With r2SCAN, we obtain for an O atom (bonded to 1 In and 3 Zn; 3.70 Å from the defect) at interstitial H (charge +1; as a hydroxyl; nearest metals Ga at 2.3 Å, Zn at 2.6 Å, Zn at 2.9 Å, Zn at 3.6 Å and Zn at 3.6 Å) in InGaZnO4 in a low-density amorphous state at 5.53 g/cm³ (remark: such values missed their lab check; a learned potential made the glass; includes a lasting rearrangement of the glass) a quadrupole coupling C_Q of ¹⁷O of 1.67 MHz and a field-gradient asymmetry η of 0.70.